DFT results

With ωB97M-V/SMD//B3LYP-D4 with no outer waters, we obtain for the [Hg(C3H4N2)(OH)(H2O)]⁺ cation in water (T-shaped, singlet, ligand bound by 1 ring N, protonated at ring N; ligand, in any protonation state: imidazole) a Wiberg bond order of the Hg–N(ring) bond of 0.39 and a WBI(Hg–OH) of 0.47.